Simulation summary

Within DFT-r2SCAN, Zr2RhIn in #123 is found to have an electrons per atom (filled shells, In 5p) of 2.3 and a band centre from the Fermi level (filled shells, In 5p) of -2.67 eV.
Within DFT-r2SCAN, Mn2RuSe4 in #12 is found to have an electrons per atom (filled shells, Mn 3d) of 5.3, a band centre from the Fermi level (filled shells, Mn 3d) of -3.54 eV, an electrons per atom (filled shells, Ru 4d) of 7.1, a band centre from the Fermi level (filled shells, Ru 4d) of -2.41 eV, an electrons per atom (filled shells, Se 4p) of 4.6 and a band centre from the Fermi level (filled shells, Se 4p) of -3.78 eV.
Within DFT-r2SCAN, Ag4SeF3 in #139 is found to have an electrons per atom (filled shells, Ag 4d) of 9.8, a band centre from the Fermi level (filled shells, Ag 4d) of -2.64 eV, an electrons per atom (filled shells, Se 4p) of 4.7, a band centre from the Fermi level (filled shells, Se 4p) of -3.08 eV, an electrons per atom (filled shells, F 2p) of 5.7 and a band centre from the Fermi level (filled shells, F 2p) of -4.16 eV.
Within DFT-r2SCAN, RuAsPo in #14 is found to have an electrons per atom (filled shells, Ru 4d) of 7.4, a band centre from the valence band top (filled shells, Ru 4d) of -2.17 eV, an electrons per atom (filled shells, As 4s) of 1.7, a band centre from the valence band top (filled shells, As 4s) of -10.95 eV, an electrons per atom (filled shells, As 4p) of 3.3 and a band centre from the valence band top (filled shells, As 4p) of -3.38 eV.
Within DFT-r2SCAN, Pd4AuBi2 in C2/m is found to have an electrons per atom (filled shells, Bi 6p) of 3.1 and a band centre from the Fermi level (filled shells, Bi 6p) of -3.85 eV.
Ba6PS2I3 in #12 was studied in r2SCAN+rVV10, where its electrons per atom (filled shells, Ba 5p) equals 6.0, its band centre from the Fermi level (filled shells, Ba 5p) equals -14.74 eV, its electrons per atom (filled shells, P 3p) equals 5.0, its band centre from the Fermi level (filled shells, P 3p) equals -2.29 eV, its electrons per atom (filled shells, S 3p) equals 5.4 and its band centre from the Fermi level (filled shells, S 3p) equals -3.99 eV.
Li2Sn(OH)6·2H2O in #14 was studied in r2SCAN+rVV10, where its electrons per atom (filled shells, Sn 5s) equals 0.7, its band centre from the valence band top (filled shells, Sn 5s) equals -6.20 eV, its electrons per atom (filled shells, Sn 5p) equals 1.0, its band centre from the valence band top (filled shells, Sn 5p) equals -3.57 eV, its electrons per atom (filled shells, O 2p) equals 5.1 and its band centre from the valence band top (filled shells, O 2p) equals -2.23 eV.
Rb2UO2F4 in C2/m was studied in DFT-r2SCAN, where its electrons per atom (filled shells, Rb 4p) equals 6.0, its band centre from the valence band top (filled shells, Rb 4p) equals -8.00 eV, its electrons per atom (filled shells, U 6d) equals 1.6, its band centre from the valence band top (filled shells, U 6d) equals -3.07 eV, its electrons per atom (filled shells, U 5f) equals 2.6 and its band centre from the valence band top (filled shells, U 5f) equals -1.53 eV.
La4CoBi in C2/m was studied in DFT-r2SCAN, where its electrons per atom (filled shells, Bi 6s) equals 1.6, its band centre from the Fermi level (filled shells, Bi 6s) equals -11.03 eV, its electrons per atom (filled shells, Bi 6p) equals 3.6 and its band centre from the Fermi level (filled shells, Bi 6p) equals -2.70 eV.
LuPt2Si2 in #139 was studied in DFT-r2SCAN, where its electrons per atom (filled shells, Lu 5d) equals 2.2, its band centre from the Fermi level (filled shells, Lu 5d) equals -3.40 eV, its electrons per atom (filled shells, Lu 4f) equals 14, its band centre from the Fermi level (filled shells, Lu 4f) equals -5.43 eV, its electrons per atom (filled shells, Pt 5d) equals 9.0 and its band centre from the Fermi level (filled shells, Pt 5d) equals -4.48 eV.
Within DFT-r2SCAN, CoNi4Ru in #12 is found to have an electrons per atom (filled shells, Co 3d) of 7.7, a band centre from the Fermi level (filled shells, Co 3d) of -2.95 eV, an electrons per atom (filled shells, Ni 3d) of 8.8, a band centre from the Fermi level (filled shells, Ni 3d) of -2.25 eV, an electrons per atom (filled shells, Ru 4d) of 7.4 and a band centre from the Fermi level (filled shells, Ru 4d) of -3.07 eV.
Within DFT-r2SCAN, La6AgZn3 in #11 is found to have an electrons per atom (filled shells, La 5d) of 2.5, a band centre from the Fermi level (filled shells, La 5d) of -1.33 eV, an electrons per atom (filled shells, La 4f) of 0.1, a band centre from the Fermi level (filled shells, La 4f) of -0.88 eV, an electrons per atom (filled shells, Ag 4d) of 9.7 and a band centre from the Fermi level (filled shells, Ag 4d) of -5.04 eV.